First-principles data

compound  symmetry  case  expt.  theory  remark  result
TaAs  I41md  (100) surface, 6.9 Å film  -  DFT (PBE)  -  conduction band minimum below the vacuum level 4.8 eV
NbTi₂CN₂(001) surface  Immm  film thickness 18.3 Å  -  DFT (PBEsol)  -  γ_surf 2.7 J/m^2
Bi₄S₃Se₃  -  ultrathin sheet  -  r2SCAN+rVV10  doubtful: it includes the strain energy of another functional's geometry  ΔEf -0.4 eV/atom
Ga₃InSe₄  P3m1  -  -  LAK  -  computed largest spacing between adjacent energy levels near the Fermi level 1.518 eV; computed energy of the lowest unoccupied state relative to the highest occupied state 1.518 eV
PbCaSr₂O  P4/mmm  -  -  PBE+D3(BJ)  -  ΔEf -1.6 eV/atom
WTiBSe  P6̄m2  neutral Ti vacancy defect, 32-atom simulation cell, with respect to the elemental phases  -  PBE+rVV10L  doubtful: it includes the strain energy of another functional's geometry  E_form 3.9 eV
ZnCdTe₂(112̄0) surface  P3m1  film thickness 6.6 Å  -  r2SCAN meta-GGA  -  conduction band minimum below the vacuum level 3.4 eV
FeB-type MnB  Pnma  (001) surface, 6.1 Å film  -  DFT (PBEsol)  -  mean nearest-neighbour distance 1.913 Å; vertical distance between the film's topmost and bottommost nuclei 4.918 Å; minimum distance between any two atoms 1.705 Å
GaAlCs₂S₄  C2  -  -  r2SCAN meta-GGA  -  average distance from Ga to its 4 nearest neighbors 2.284 Å; average distance from Al to its 4 nearest neighbors 2.258 Å
RuC₂  Pmmn  -  -  r2SCAN meta-GGA  -  V/N 10 Å³ per atom
9R Li  R3̄m  -  -  DFT (PBE)  -  density of states within about 0.4 eV of the Fermi energy 0.454 states/eV per atom
Mn2Fe2Ni3Pt9  I4/mmm  -  -  DFT (PBE)  -  V/N 14 Å³ per atom
Cd2TeS  P-4m2  -  -  DFT-LDA  -  volumetric mass density 5.635 g/cm³; mean nearest-neighbour distance 2.592 Å; average distance from S to its 4 nearest neighbors 2.540 Å; average distance from Te to its 4 nearest neighbors 2.748 Å
MoWTe₄  Pmma  ultrathin sheet, 2 layers thick  -  DFT (PBEsol)  -  computed minimum vertical band gap 0.987 eV
IrHfSi₂(100) surface  Pmn2₁  film thickness 4.0 Å  -  DFT (PBE)  -  density of states within about 0.2 eV of the Fermi energy 0.620 states/eV per atom
InSbSe₃  R3m  ultrathin sheet, layer count 1  -  PBE+D3(BJ)  doubtful  conduction band minimum below the vacuum level 4.5 eV
NiTe₂  Pa3̄  Co on the Ni site, site fraction 1/8  -  r2SCAN meta-GGA  -  computed energy of the lowest unoccupied state relative to the highest occupied state 0.000 eV
NaCl-type CsBr  -  neutral Br vacancy defect, in the bromine-rich limit, using a cell of 32 atoms  -  SevenNet-l3i5+D3(BJ) (machine-learned potential)  -  E_form 2.3 eV
Sn6Ge3Si5  P1  neutral Sn-on-Si antisite (next to 2 Si and 2 Sn), 28-atom cell, from the pure elements  -  MACE-MPA-0 (machine-learned potential)  -  E_form 0.1 eV
MoTiC(100) surface  I4̄m2  film thickness 6.3 Å  -  r2SCAN meta-GGA  -  mean nearest-neighbour distance 2.031 Å; vertical distance between the film's topmost and bottommost nuclei 4.543 Å; minimum distance between any two atoms 1.957 Å
body-centered cubic K(111) surface  -  film thickness 12.2 Å  -  DFT (PBE)  -  density of states within about 0.2 eV of the Fermi energy 0.768 states/eV per atom
Ni₂YB₂C(100) surface  I4/mmm  film thickness 7.0 Å  -  DFT (PBE)  doubtful: it includes the strain energy of another functional's geometry  γ_surf 2.2 J/m^2
ZnCdO₂(112̄0) surface  P3m1  film thickness 8.4 Å  -  DFT (PBEsol)  -  γ_surf 0.7 J/m^2
CrB-type CaSi(001) surface  Cmcm  film thickness 3.9 Å  -  PW91  -  computed bandgap energy 0.0 eV
HfSn₂GeN₄  Cm  Al on the Ge site, site fraction 1/4  -  BLYP  -  computed largest spacing between adjacent energy levels near the Fermi level 1.456 eV; computed energy of the lowest unoccupied state relative to the highest occupied state 0.000 eV
C54-TiSi₂(010) surface  -  film thickness 10.2 Å  TiSi2 (Fddd): work function 4.1 eV  vdW-DF-C09  -  vacuum work function 4.5 eV
SnFe₃  Fm3̄m  neutral Sn vacancy defect, supercell of 32 atoms  -  r2SCAN meta-GGA  -  density of states within about 0.4 eV of the Fermi energy 0.486 states/eV per atom; spin polarization ratio near the Fermi energy -32.58 %; net μ_spin per cell 61.85 μ_B; highest spin moment of any atom 2.957 μ_B
InSc₂Y₃N₆  -  film with its surfaces parallel to the (010) planes, film thickness ca. 7 Å, Miller indices {110} in the underlying tetragonal lattice, Al substitution at the outermost Y positions  -  HSE06 hybrid DFT  doubtful: the step to a band edge, which was taken from another method's bands, may not hold here  IP 5.2 eV
In₅Al₃N₈  Cm  -  -  DFT (PBE)  -  volumetric mass density 5.768 g/cm³; mean nearest-neighbour distance 1.987 Å; cell parameter a 11.82 Å; lattice parameter b 6.786 Å; c-axis lattice parameter 5.508 Å; cell angle beta (conventional cell) 90.27 deg
Ca₆AsNSb₂  Fm3̄m  -  -  WC  -  conduction-band effective mass 0.21 m_e
ZnMgSe₂  P3m1  neutral Zn self-interstitial, 36-atom simulation cell, with respect to the elemental phases  -  DFT (PBE)  doubtful: it includes the strain energy of another functional's geometry  E_form 2.5 eV
BiSb₅Se₂Te₇  Cm  ultrathin sheet, 2 layers thick  -  r2SCAN+rVV10  -  conduction-band effective mass 0.12 m_e